{"compound": "T-phase (P42/nmc) HfO2 (001) film with 6 layers of metal ions and vacuum on both sides", "system": "indexed on a 3.6 × 3.6 × 5.2 Å cell, with 2 H2O taken up on each face per 25 Å² cell", "method": "r2SCAN+rVV10", "remark": "not checked against measurements; the film left that phase as it relaxed, and what it became depends on the search; sensitive to the arrangement of H", "magnitude of the difference between its faces' vacuum levels [eV]": 0.00}